| compound | symmetry | case | method | remark | result |
|---|---|---|---|---|---|
| hydroxylated β-Ga2O3(010), with 5.8 terminal OH and 5.8 bridging OH per nm² | - | Ti atom (in Cl3Ti; bonded to 3 Cl, and to 3 O of the surface) of the adsorbed product of the step O-H* + TiCl4 → O-TiCl3* + HCl, coverage 0.73 per nm² | r²SCAN ΔSCF on r²SCAN+rVV10 geometries | its lab check passed, but had no case like this; its calibration, in a metal, may not carry over; the product may have lower forms; less sure, as electrons probably drifted into a level that the hole pulls down; less sure for a transition metal in a compound | Ti 2p3/2 BE (vs. E_vac of the adsorbate-free surface, one-point calibration to experiment) 463.42 eV |
| amorphous gallium zinc oxide with an atomic Ga:Zn ratio of 1:1 | - | O atom (bonded to 2 Ga and 1 Zn; 2.98 Å from the defect) at interstitial H (charge -1; as a hydroxyl; nearest metals Zn at 2.2 Å, Ga at 2.5 Å, Zn at 2.5 Å, Zn at 2.7 Å and Ga at 3.0 Å) | HSE06 on r²SCAN geometries | such values missed their lab check; a learned potential made the glass; metals trap two of the electrons | ¹⁷O QCC (C_Q) -5.12 MHz |
| amorphous indium zinc oxide with an atomic In:Zn ratio of 1:2 | - | O atom (bonded to 1 In and 3 Zn; 2.64 Å from the defect) at two interstitial H from a split H2 (charge 0; as one H on metal and a hydroxyl; the metals nearest to either H are Zn at 1.6 Å, Zn at 2.4 Å, Zn at 2.4 Å, Zn at 2.5 Å and In at 2.6 Å) | HSE06 on r²SCAN geometries | such values missed their lab check; a learned potential made the glass | ¹⁷O QCC (C_Q) -2.26 MHz |
| monoclinic hafnia | - | defect pair of substitutional strontium on the hafnium site and substitutional sulfur on the oxygen site (Sr_{Hf}–S_{O}), charge +1, spin 1/2, on the O site with 3 Hf at a mean 2.08 Å, about C1 symmetry, nucleus: Hf with 7 O at 2.09 to 2.25 Å and 1 S at 2.57 Å, 2.57 Å from the atom with the most spin | DD-PBE0 on HSE06 geometries | this charge is never the stable one | N↑ − N↓ in the atom's Voronoi cell 0.002 electrons |
| amorphous In-Ga oxide (In:Ga = 3:1) | - | O atom (bonded to 2 In and 1 Ga at 1.89 to 2.11 Å), defect-free, quenched sample 8 | LAK on r²SCAN geometries | such values missed their lab check; a learned potential made the glass | ¹⁷O QCC (C_Q) 3.93 MHz |
| Co monomer on a monolayer of Cu strained pseudomorphically to Pt(111) | - | - | r²SCAN+rVV10 | this method missed its lab check on metal adatoms; it's partly embedded in the top layer; the program warned about an electronic state; the added element's arrangement is assumed | adatom adsorption energy, E_ads = E(slab+atom) − E(slab) − E(atom) -3.410 eV |
| wurtzite cadmium sulphide | P63mc | substitutional selenium on the sulfur site (Se_{S}), using elemental reference phases for the atomic chemical potentials | r²SCAN+rVV10 with HSE06 band edges | not checked against measurements | defect formation energy E^f for a mid-gap Fermi level 0.15 eV; lowest-formation-energy charge state at midgap 0.00 e |
| adsorbate-free β-Si3N4(10-10) | - | C atom (bonded to 3 H and C) of intact adsorbed EtOH, adsorbed at an areal density of 0.76/nm² | PBEsol ΔSCF on r²SCAN+rVV10 geometries | not checked against measurements; a bond of the surface opens | C 1s BE shift relative to the free EtOH molecule (C bonded to 3 H and C) 0.49 eV |
| the aqueous cleavage of the Si-Si bond of Si(SiH3)2F-SiH3 (a cluster model of silicon) by NH2O⁻ | - | 3 further explicit waters, etchant at 1 mol/L, associative path | ωB97M-V/SMD//B3LYP-D4 | this method missed its lab check | Gibbs free energy of the first intermediate (adduct) relative to the separated reactants at 25 °C -22.3 kJ/mol; Gibbs free energy of TS2 (Si–O bond formation) relative to the separated reactants at 25 °C 0.9 kJ/mol; ΔG of the second intermediate vs. separated reactants (adduct, 25 °C) -7.6 kJ/mol; TS3 Gibbs energy relative to the reactant asymptote, Si-Si bond rupture, 25 °C 23.2 kJ/mol; G(Int3) − G(separated reactants) at 25 °C (Int3: bond cleaved, new group on the centre) -10.1 kJ/mol; ΔG‡ of TS4 (H transfer) measured from the separated reactants at 25 °C -4.9 kJ/mol |
| 2×2 In adatom structure of clean InN(0001) | - | reaction Si2H6(g) → SiH3* + SiH3* (dissociative adsorption; SiH3 goes to the In adatom and SiH3 to the In rest atom) at an adatom and the nearest rest atom (bare In and bare In), cell cross-section 1.30 nm² parallel to the surface | rev-vdW-DF2//r²SCAN+rVV10 | not checked against measurements; its electronic state is in doubt | reaction energy relative to the separated reactants -0.67 eV |
| CH3CH2I* → CH2CH2I* + H* on Ru(0001) with 1.9 chd per nm² | - | 1.59 nm² cell, chd: 1,3-cyclohexadiene | rev-vdW-DF2 | this method missed its lab check on clean surfaces' barriers; only an estimate, as no saddle converged; a reactant or product has no intact minimum; the clean surface's cell may differ in width; the clean surface's value is doubtful; further bonds break past the saddle | transition-state energy relative to that on the clean surface, both referenced to the gas phase 1.05 eV |
| 4H-silicon carbide | - | defect pair of a silicon-on-carbon antisite and substitutional magnesium on the silicon site (Si_{C}–Mg_{Si}), 4H polytype, charge -1, spin 1/2, on the quasi-cubic site of C and the quasi-cubic site of Si, about C3v symmetry, nucleus: Si with 3 Si at 2.17 Å and 1 Mg at 2.40 Å, part of the defect and with the most spin | HSE | the isotropic part lacks core polarization | ²⁹Si isotropic hyperfine coupling constant -292 MHz; axial spin-dipolar term b of the ²⁹Si A-tensor (A∥ = a_iso + 2b) -62.5 MHz |
| H-terminated Ge(111) with one H per top-layer Ge atom | - | etch step (*Ge)SiCl3 + Cl(g) → *Ge• + SiCl4(g) (Cl• breaking the last Si-Ge back bond, from the Si side), simulation cell with a 1.25 nm² cross-section parallel to the surface | r²SCAN+rVV10 | this method missed its lab check on barriers; no saddle was found; semilocal DFT tends to lower or remove radicals' barriers | activation barrier relative to the initial state 0.00 eV |
| zinc-blende ZnSe | F-43m | vacancy of Se, net spin 0 μB at charge +2 and 1 μB at charge +1 | r²SCAN | one charge is never the lowest (negative U); such energies were too low in their lab check | vertical electron photoionization energy of the defect in charge state +1 1.38 eV; vertical emission energy for radiative hole capture at charge state +1 0.49 eV |
| a-HfO2/a-Al2O3 interface with a nearby oxygen vacancy | - | layer: amorphous HfO2, distance from interface 1: 0.9 Å, bonded atoms: 1 Al + 2 Hf, Fermi level: VBM of a-HfO2, reference: O2 molecules | r²SCAN | one site in one model; a nearby site is lower; a lower state of another sort isn't counted; not checked against measurements | formation energy for a defect charge of +1 4.20 eV |
| bare α-quartz SiO2(0001), closed by siloxane bridges | - | C atom (in C2H6N; bonded to 3 H and N; one of 2 alike) of the adsorbed product of the step SiMe3(NMe2) → SiMe3* + NMe2*, coverage 0.70 per nm² | r²SCAN ΔSCF on r²SCAN+rVV10 geometries | not checked against measurements; the product may have lower forms | C 1s core-electron binding energy (CEBE) relative to that of C with 3 H and one N as bonded neighbours in the free Me3SiNMe2 molecule -0.09 eV; initial-state component of the C 1s chemical shift with respect to C with one N and 3 H neighbours in N,N-dimethyltrimethylsilylamine vapour 0.73 eV; screening part of the carbon 1s core-level shift measured from C with 3 H and one N as bonded neighbours in SiMe3(NMe2) vapour -0.82 eV |
| an O vacancy near the interface of SiO2 on the polar faces of GaN | - | 3.0 Å into the amorphous SiO2 from interface 1, the Ga face, (0001), of GaN against SiO2, total charge 0, reaction: Si-Si + H2O → Si-OH + H-Si | RPBE | one path at one site in one model; may include a change elsewhere in the stack; not checked against measurements | E_TS − E_IS 0.98 eV; barrier height for the reverse reaction 1.84 eV; reaction energy, ΔE -0.86 eV |
| amorphous In-Ga-Zn oxide (In:Ga:Zn = 2:3:1) | - | Ga atom (bonded to 4 O; 2.53 Å from the defect) at interstitial H (charge +1; as a hydroxyl; nearest metals Ga at 2.5 Å, In at 2.6 Å, In at 2.6 Å, In at 2.8 Å and Zn at 3.2 Å) | r²SCAN | such values missed their lab check; a learned potential made the glass; includes a lasting rearrangement of the glass | ⁷¹Ga quadrupolar coupling constant C_Q 8.7 MHz; η (EFG) 0.52 |
| clean InAs(110) | - | reaction AsH2C(CH3)3(g) → AsHC(CH3)3* + H* (dissociative adsorption; AsHC(CH3)3 goes to the In atom and H to the As atom) at two bonded surface atoms (bare In and bare As), 1.57 nm² cell | transition-state theory on rev-vdW-DF2//r²SCAN+rVV10 | r2SCAN+rVV10 missed its lab check on barriers | log10(k/s⁻¹) from the adsorbed state at 400 °C 4.6; log10(k/s⁻¹) from the adsorbed state at 550 °C 6.1; log10(k/s⁻¹) from the adsorbed state at 700 °C 7.1 |
| cubic Y2O3 | Ia-3 | He migration by the interstitial mechanism, path: the lowest for long-range travel, charge 0 | r²SCAN | not checked against measurements | migration energy barrier 0.85 eV; migration volume ΔV_m = ∂E_m/∂P 2.1 Å^3; lowest slope of migration energy vs. tensile biaxial strain in the (001) plane among hop orientations -29 meV/%; highest slope of migration energy vs. tensile biaxial strain in the (001) plane among hop orientations -4 meV/%; minimum strain derivative of the migration barrier over orientations, uniaxial stress along [110] (tensile strain positive) -32 meV/%; highest change in migration barrier per unit tensile strain over all orientations, uniaxial stress along [110] 8 meV/% |
| GaF3(01-12) surface at a six-coordinate site | - | reaction Ga(OCH3)2* + F* + CH3OH(g) → Ga(OCH3)3* + HF(g) at a top Ga atom (originally bonded to 6 F), simulation cell with a 2.01 nm² cross-section parallel to the surface | rev-vdW-DF2//r²SCAN+rVV10 | not checked against measurements; a state may be metastable | ligand uptake energy (negative = exothermic) 0.34 eV |
| an extra In atom in amorphous Ta75Si25 | - | relaxed from the largest voids, mean over sites | r²SCAN | a learned potential made the glass | QTAIM charge of In at the equilibrium position -0.36 e; volume assigned to indium at rest by Bader partitioning of the charge density 18.9 Å^3; In magmom, relaxed site 0 μB; distance from In to its nearest neighbor at rest 2.61 Å |
| oxygen-vacancy–hydrogen complex near the interface of an amorphous ZrO2 film on amorphous Al2O3 | - | 0.6 Å deep in a-ZrO2, measured from interface 1 | r²SCAN | one site in one model; a lower structure may be missing; the passivant doesn't stay bonded at the defect; a nearby site is lower; a lower state of another sort isn't counted; includes a wider rearrangement of the stack; its depth differs with its charge; not checked against measurements | hydrogen binding energy (positive when bound, relative to the free atom) for E_F at the top of the valence band of amorphous ZrO2 4.30 eV; binding energy with respect to atomic H (positive = exothermic binding) at E_F = E_V + E_g/2 of amorphous ZrO2 2.31 eV |
| amorphous indium gallium oxide with an atomic In:Ga ratio of 1:1 | - | O atom (bonded to 2 In and 2 Ga; 2.65 Å from the defect) at interstitial H (charge +1; as a hydroxyl; nearest metals In at 2.5 Å, Ga at 2.5 Å, Ga at 2.7 Å, Ga at 3.1 Å and Ga at 3.1 Å) | r²SCAN | such values missed their lab check; a learned potential made the glass; includes a lasting rearrangement of the glass; the sign means little, as η is near 1 | ¹⁷O QCC (C_Q) -2.85 MHz; η (EFG) 0.97 |